## aqueous [Ce(HPO4)(H2O)8]⁺ ion, tricapped trigonal prismatic, doublet, ligand bound by 1 phosphoryl O, protonated at phosphoryl O; ligand, in any protonation state: phosphate
ωB97M-V/SMD//B3LYP-D4 with no outer waters results
Wiberg bond order from Ce to the ligand's phosphoryl O: 0.48
lowest Wiberg bond order from Ce to water: 0.25
highest Wiberg bond order from Ce to water: 0.29